Calculated properties

## SrAu₂S₂ [I4₁/amd], light: 405, lifetime: 1, gap: HSE06, bands: semilocal
a photovoltaic cell's simulation (drift-diffusion, with HSE06's gap and AMSET on r²SCAN's bands) results
laser power converter efficiency at a wavelength of 405 nm: 53.3 %
open-circuit photovoltage under laser excitation at 405 nm: 1.87 V
short-circuit current density Jsc normalized to laser irradiance at 405 nm: 324 mA/W
fill factor under 405 nm laser illumination: 88 %

## Cu₄NiO₅ [C2/c]
r²SCAN+U results
average volume per atom: 9.9 Å³ per atom

## MnFe₆Ga(30-31) surface [P-6m2]
r2SCAN results
specific surface energy: 2.05 J/m²

## CaGaSb2 [C2/m]
r2SCAN results
average volume per atom: 28.5 Å³ per atom

## Sb₄S₃ [R-3m]
r²SCAN+rVV10 results
formation energy from the elements: -0.15 eV/atom

## NiCoS₄ [P2₁/c], double counting: fixed, bands: r2scan, kelvin: 600
r²SCAN+DMFT at 600 K with a fixed double counting, paramagnetic results
paramagnetic DMFT band gap: 0.0 eV
largest screened local moment along one axis from paramagnetic DMFT: 0.60 μB

## Bi₂UO₆ [Immm]
r2SCAN results
volumetric mass density: 10.17 g/cm3
E_hull (compound itself excluded from the hull): 51 meV per atom
cohesion energy: 5.19 eV/atom

## CuAuSe [Pnma]
r²SCAN+rVV10 results
average volume per atom: 19.4 Å³ per atom

## NiIrCl5 [C2/m]
r²SCAN+U+rVV10 results
volumetric mass density: 4.78 g/cm3
E_hull (compound itself excluded from the hull): 6 meV per atom

## Mg₂MoO₄ [Fd-3m]
r2SCAN results
mean linear thermal expansion coefficient at room temperature within the full quasi-harmonic approximation (r2SCAN): 5.2 ppm/°C
fraction of the positive contribution to thermal expansion canceled by modes with negative Grüneisen parameters at room temperature (r2SCAN): 27 %

## Zn7Be5Si6O24 [P1]
HSE06 results
computed Eg^dir: 5.74 eV
volumetric mass density: 3.88 g/cm3
E_hull (compound itself excluded from the hull): 25 meV per atom

## BaNi₂HfO₆ [C2/m]
r²SCAN+U results
formation energy from the elements: -2.32 eV/atom

## Au2VSb [C2/m]
r²SCAN+rVV10 results
average volume per atom: 19.3 Å³ per atom

## Co₃Ni₄Pt(201) surface [P4/mmm]
LDA results
specific surface energy: 2.44 J/m²

## Ge₃C₃Sb₂ [P3m1]
r²SCAN+rVV10 results
formation energy from the elements: 0.08 eV/atom

## Fe3Rh4 [C2/m]
r2SCAN results
magnetic moment: 1.96 Bohr magnetons per atom

## CeTaN₃(100) surface [Pnma]
r2SCAN results
ionization energy: 5.18 eV

## W₆Co₆Si [R-3m]
r2SCAN results
shear modulus G: 185 GPa
modulus of elasticity in tension: 465 GPa

## LiMn₂SbN [P4/mmm], double counting: fixed, kelvin: 600
r²SCAN+DMFT at 600 K with a fixed double counting, paramagnetic results
paramagnetic DMFT band gap: 0.0 eV
largest instantaneous local magnetic moment along one axis from DMFT: 3.64 μB

## Nb₃Mn₃BeSi₂(11-21) surface [P-62m]
r2SCAN results
specific surface energy: 2.31 J/m²

## RbSc₃In₃(NO₂)F₂₀ [P-1]
r2SCAN results
formation energy from the elements: -3.09 eV/atom

## MnOs2O6 [C2/m]
r2SCAN results
shear modulus G: 121 GPa
modulus of elasticity in tension: 285 GPa

## Ni₄N [Pm-3m]
r2SCAN results
maximum local moment m_max: 1.00 μB
μ0M: 0.19 T
magnitude of the spin polarization at the Fermi level: 42 %
energy of the lowest non-ferromagnetic order relative to the ferromagnetic state: -21.4 meV per magnetic atom

## YScZrO5 [P21/c]
r2SCAN results
volumetric mass density: 5.04 g/cm3
E_hull (compound itself excluded from the hull): 21 meV per atom
cohesion energy: 7.33 eV/atom